Calculated properties

According to optB88-vdW//rev-vdW-DF2, the surface reaction MoOCl4_ads → MoCl4_ads + O_ads on Mo(110) with 3.6 × 10¹⁴ cm⁻² of preadsorbed C2H5 (1.12 nm² surface supercell) (remark: the same calculation in rev-vdW-DF2 missed its lab check on clean surfaces' barriers; the layer rearranges into a higher form than its reference, and a lower one may exist; an adsorbed state may be short-lived; it may split as it lands; the barrier may be too high, as the path starts above the reactants' lowest state) has an activation energy from the adsorbed reactant of 0.50 eV.